## orthorhombic SbB$_{2}$NAs$_{2}$ in No. 44, at 2 GPa
rev-vdW-DF2 results
density of states within about 0.2 eV of the Fermi level: 0.248 states/eV per atom